Calculated properties

WMn$_3$B$_4$ (Pm); r²SCAN; compression modulus 255 GPa
YBaTe₂ (R3̄m, No. 166); r²SCAN+rVV10; elastic stiffness C11 80.2 GPa; elastic stiffness C12 23.1 GPa; elastic stiffness C13 38.7 GPa; elastic stiffness C33 74.1 GPa; elastic stiffness C44 43.0 GPa; elastic stiffness C14 19.1 GPa